Computed values

| compound | symmetry | case | theory | remark | result |
|---|---|---|---|---|---|
| TlSe-type TlInS2 | I4/mcm | (100) surface, 15.5 Å film | PBEsol | - | E_surf 0.20 J/m² |
| Sr4Hf2ZrNbO12 | I4/mmm | - | PBE | - | E_f -3.20 eV per atom |
| RbLuOS | R3m | (11-20)-oriented surface, 3.7 Å film | PBE+D3(BJ) | doubtful: it includes the strain energy of another functional's geometry | E_surf 0.46 J/m² |
| NbSiAs | P4/nmm | (100)-oriented surface, 6.9 Å film | PBE | - | D(E) averaged from about 0.2 eV below to about 0.2 eV above EF 0.598 states/eV per atom |